[LAK on r2SCAN geometries] low-density a-InGaZnO₄ (ρ = 5.53 g/cm³), O atom (neighbours Zn at 1.91 Å (which has 4 O), Zn at 2.07 Å (5 O), In at 2.14 Å (4 O), In at 2.23 Å (5 O); 2.37 Å from the defect) at an O vacancy (charge +1; the missing O was bonded to 2 In and 2 Zn; nearest metals In at 1.9 Å, In at 2.2 Å, Zn at 2.4 Å, Zn at 3.1 Å and Zn at 3.6 Å) (remark: a learned potential made the glass; this form is never the stable one in HSE06): local s spin magnetization inside the PAW sphere = 0.007 electrons, p contribution to the atom's net spin in its projector augmented-wave (PAW) sphere = 0.048 electrons
[r2SCAN + T-matrix] C [Fd-3m], interstitial Zn, neutral (remark: not checked against measurements): phonon frequency at the scattering resonance = 7.1 THz